Calculated properties

1. Ag4OS (space group #215): DFT-PBE cell volume per atom 22 Å³ per atom
2. B6PSb5 (space group #156): TPSS calculated lowest direct band-gap energy E_dir 0.513 eV
3. CSi7 (space group #215): DFT (LDA) compression modulus 114 GPa
4. AlN (aluminium nitride): DFT-HSE06 calculated VBM–CBM gap 5.6 eV [measured: band gap 6.1 eV (wurtzite, 0 K)]